Calculated properties

SrRh2Zn (R-3m, #166) by r2SCAN meta-GGA => formation energy -0.34 eV per atom
Zr2CTe (P63/mmc, #194) by GGA-PBEsol => formation energy -1.02 eV per atom
SiCl3 (R-3, #148) by PET-OMAD-S+D3(BJ) (machine-learned potential) => formation energy -1.24 eV per atom
CaZnCN (P4/nmm, #129) by GGA-PBEsol => formation energy -0.27 eV per atom
ScAuZn2 (Fm-3m) by optB88-vdW (remark: doubtful: it includes the strain energy of another functional's geometry) => formation energy -0.49 eV per atom
Cu5Sn (C2, #5) by AM05 => formation energy 0.03 eV per atom
Zn4SSe2Te (R3m, #160) by GGA-PBEsol => formation energy -0.37 eV per atom
LaIrSi3 (I4mm) by PET-OMat-S (machine-learned potential) => formation energy -0.86 eV per atom